Calculated properties

r²SCAN gives SiO2 (I-43m) a ρ of 1.78 g/cm³, an E_compound − E_competing phases of 16 meV/atom and a cohesive energy of 6.43 eV/atom. In experiments on SiO2 (hexagonal), the density is 2650 kg/m³ (298 K). In experiments on SiO2 (quartz, P3121), the cohesive energy is 1851 kJ/mol (0 K).

r2SCAN+rVV10 predicts that RhLa3S6 (Pnnm) (non-spin-polarized) has a formation energy from the elements of -2.03 eV/atom.

r²SCAN predicts that AlPtHfLi (P6_3mc) has a cell volume per atom of 16.6 Å³ per atom.

r²SCAN predicts that SrRu2Te5 (I4/mcm) has a formation energy from the elements of -0.44 eV/atom.

r²SCAN gives Au4TiLa2O2 (Cmce) a total magnetic moment per atom of 0.00 μB/atom.

r²SCAN predicts that TiPd2TlO5 (Imma) has a formation energy from the elements of -1.49 eV/atom.

r2SCAN+U predicts that WCu3O5 (Aem2) (remark: the magnetic order is undecided) has a maximum local magnetic moment of 0.60 μB, a magnetisation μ_0M of 0.10 T and a lowest energy among non-FM spin configurations, referenced to FM of 0.0 meV per magnetic atom.

r2SCAN+rVV10 gives WVN3 (Pca2_1) a ρ of 9.58 g/cm³, an E_compound − E_competing phases of 75 meV/atom and a cohesive energy of 6.36 eV/atom.

HSE06 predicts that HfAg3Cs2F12 (C2) has a calculated minimum direct band gap of 2.73 eV.

HSE06+D3 predicts that ThCoCl6 (C2/c) has a cell volume per atom of 24.4 Å³ per atom.

r2SCAN+rVV10 gives Cr2PdSe4 (C2/m) a formation energy from the elements of -0.66 eV/atom.

r2SCAN+U predicts that Pd2NiO3 (P1) has a maximum local magnetic moment of 1.63 μB, a magnetisation μ_0M of 0.12 T, an abs(P(E_F)) of 2 % and a lowest energy among non-FM spin configurations, referenced to FM of -10 meV per magnetic atom.

r²SCAN gives Ti3Mg2 (C2/m) (non-spin-polarized) a formation energy from the elements of 0.04 eV/atom.

r²SCAN predicts that CoTe (F-43m) has a total magnetic moment per atom of 0.00 μB/atom.

r2SCAN+rVV10 gives BeGaSiP3 (P31) a total magnetic moment per atom of 0.00 μB/atom.

PBEsol predicts that MnO3 (P2/c) has a formation energy from the elements of -1.06 eV/atom.